Within DFT (r2SCAN), SnGe5SeTe5 (Cm, No. 8) (uniaxially strained by -3% along [001]) is found to have an energy difference ΔE with respect to the unstrained lattice of 4.606 meV/atom and a longitudinal stress in uniaxial tension (+) or compression (−) of -1.694 GPa.
Ba2SrI6 (P-62m) (-0.8% uniaxial strain along [11-20]) was studied in DFT (PBEsol), where its energy difference ΔE with respect to the unstrained lattice equals 0.237 meV/atom and its longitudinal stress in uniaxial tension (+) or compression (−) equals -0.233 GPa.
Within MACE-MPA-0 (machine-learned potential), La4Pt2Pd2As3P (C2) (-2% biaxial strain in the (001) plane) is found to have an energy difference ΔE with respect to the unstrained lattice of 12.75 meV/atom and a mean in-plane stress σ∥ (positive = tensile) of -4.722 GPa.
Within PET-OMat-S (machine-learned potential), FeCoPd4Ni10 (C2/m, No. 12) (under uniaxial strain of +1% in the [010] direction, other dimensions fixed) is found to have an energy difference ΔE with respect to the unstrained lattice of 1.050 meV/atom and a longitudinal stress in uniaxial tension (+) or compression (−) of 2.723 GPa.
MgAg2MnO4 (P2/m, No. 10) (under biaxial strain of -2.25% in the (001) plane) was studied in MACE-MPA-0 (machine-learned potential), where its energy difference ΔE with respect to the unstrained lattice equals 9.211 meV/atom and its mean in-plane stress σ∥ (positive = tensile) equals -5.524 GPa.
Nb6FeBi2 (P-62m, No. 189) (under biaxial strain of -3% in the (11-20) plane) was studied in MACE-MPA-0 (machine-learned potential), where its energy difference ΔE with respect to the unstrained lattice equals 18.96 meV/atom and its mean in-plane stress σ∥ (positive = tensile) equals -4.963 GPa.
Within r2SCAN-L, TaAsP (P2/c) (+1.6% uniaxial strain along [010]) is found to have an energy difference ΔE with respect to the unstrained lattice of 2.877 meV/atom and a longitudinal stress in uniaxial tension (+) or compression (−) of 3.488 GPa.
B20-type MnGe (+2% biaxial strain parallel to (111), zero out-of-plane strain) was studied in SevenNet-0 (machine-learned potential), where its energy difference ΔE with respect to the unstrained lattice equals 7.562 meV/atom and its mean in-plane stress σ∥ (positive = tensile) equals 4.309 GPa.